crystal	symmetry	system	functional	remark	result
Mo$_2$W$_8$NbTa	Cm, No. 8	-	optB86b-vdW	-	DOS near E$_F$ (about ±0.4 eV) 0.449 states/eV per atom
tungstenite (WS$_2$)	P6$_3$/mmc, No. 194	uniaxial [11-20] strain of +3%, laterally clamped	r²SCAN+D3(BJ)	-	energy difference ΔE with respect to the unstrained lattice 11.85 meV/atom; applied uniaxial stress (σ > 0 for tension) 6.911 GPa
SrO$_4$	C2/c, No. 15	-	MACE-MPA-0 (machine-learned potential)	doubtful: it relaxed to a cell whose proportions differ from the given one's by over 8%	V/N 13 Å3/atom
Ti6Ni4InGa	I4/mmm	-	HISS	-	theoretical band gap E$_g$ 0.0 eV